DFT results

Formula, Symmetry, Case, Functional, "Spectral width of the emission at T = 300 K (e⁻ capture, initial q = +2) [eV]"
Al₇BN₈, "Cm, #8", "Re_{Al}, ordered-alloy cell, site 4b, N coordination number 4, mean interatomic distance to these N atoms 1.90 Å", HSE06, 0.68